First-principles data

Formula & Space group & System & Functional & Remark & Valence band maximum below the vacuum level [eV] \\
\hline
Ba$_{2}$ReO$_{5}$ & Pnma & (101)-oriented surface, top layer 2 O, then Ba, from the bulk band edges & HSE06 & - & 2.98 \\
tristrontium silicate & I4/mcm & (101)-oriented surface, top layer a half layer of O, then O and Sr, from the bulk band edges & r2SCAN & - & 5.03 \\
Ba2LaBiO6 & C2/m & (11-1) surface, ending in O over 2 Ba, from the bulk band edges & HSE06 & - & 4.94 \\
monoclinic zirconium molybdate & C2/c & (11$\bar{1}$)-oriented surface, top layer 2 O, then O, from the bulk band edges & r2SCAN & - & 8.59 \\
Mg$_{2}$Nb$_{2}$O$_{7}$ & C2/m & (110)-oriented surface, top layer O, then O and Mg, from the bulk band edges & HSE06 & - & 8.76 \\
C$_{14}$H$_{12}$CdN$_{8}$S$_{2}$ & P$\bar{1}$ & (001)-oriented surface, top layer S, then C, from the bulk band edges & HSE06 & - & 7.50 \\
Sr$_{3}$Te$_{2}$S & P$\bar{3}$m1 & (10$\bar{1}$2)-oriented surface, top layer Sr$_{3}$Te$_{2}$S, then Sr$_{3}$Te$_{2}$S, from the bulk band edges & r2SCAN+rVV10 & - & 4.50 \\
potassium tritelluride & Pnma & (210)-oriented surface, top layer KTe, then Te, from the bulk band edges & HSE06 & - & 4.29 \\
Ba$_{3}$Ti$_{2}$S$_{7}$ & I4/mmm & (101)-oriented surface, top layer a half layer of Ba, then S, from the bulk band edges & r2SCAN & - & 4.32 \\
B1 sodium bromide & - & (110)-oriented surface, top layer a half layer of NaBr, then NaBr, from the bulk band edges & HSE06 & - & 7.07 \\
ethylenediammonium tetrachlorocadmate & P2$_{1}$/c & (010)-oriented surface, top layer HCl, then H, from the bulk band edges & r2SCAN+rVV10 & - & 7.04 \\
BaCrF$_{4}$ & I4/mcm & (101)-oriented surface, top layer F, then Cr, from the bulk band edges & r2SCAN+U & - & 5.30 \\
CuGaTeS & Cc & (11$\bar{1}$)-oriented surface, top layer Te, then Ga, from the bulk band edges & r2SCAN & - & 4.84 \\
strontium bismuth tantalate & Aea2 & (100)-oriented surface, top layer a half layer of O, then SrBi$_{2}$Ta$_{2}$O$_{3}$, from the bulk band edges & HSE06 & - & 7.82 \\
dysprosium orthoferrite & Pnma & (001)-oriented surface, top layer 2 O, then O, from the bulk band edges & HSE06 & 4f levels left out & 6.56 \\
Ni$_{5}$O$_{8}$ & C2/m & (110)-oriented surface, top layer O, then O and Ni, from the bulk band edges & HSE06 & - & 7.08 \\
inverse spinel nickel aluminate & P4$_{1}$22 & (110)-oriented surface, top layer a half layer of Al, then Ni$_{2}$Al$_{2}$O$_{6}$, from the bulk band edges & r2SCAN+U & - & 5.88 \\
Zn3BeTe4 & I-42m & (110) surface, ending in Te over 2 Zn, from the bulk band edges & HSE06 & - & 5.60 \\
Ba$_{5}$Nb$_{4}$O$_{15}$ & P$\bar{3}$m1 & (0001)-oriented surface, top layer Ba, then 3 O, from the bulk band edges & HSE06 & - & 5.93 \\
Y$_{3}$Au$_{3}$Sb$_{4}$ & I$\bar{4}$3d & (110)-oriented surface, top layer a half layer of Sb, then YAu, from the bulk band edges & r2SCAN & - & 4.94 \\
ordered CaZr$_{0.5}$Ti$_{0.5}$N$_{2}$ & P2/m & (10$\bar{1}$)-oriented surface, top layer N, then CaTi, from the bulk band edges & r2SCAN & - & 3.56 \\
stibnite (antimony trisulfide) & - & (201)-oriented surface, top layer a half layer of S, then S (out of SbS), Sb (out of SbS), Sb and S, from the bulk band edges & HSE06 & - & 6.09 \\
BaCaCoN$_{2}$ & C2/m & (001)-oriented surface, top layer Ba, then N, from the bulk band edges & HSE06 & The ionisation energy lies outside the usual range, so it may be wrong & 1.46 \\
Gd$_{2}$OSe$_{2}$ & Pnma & (100)-oriented surface, top layer Se, then Gd, from the bulk band edges & r2SCAN & - & 5.20 \\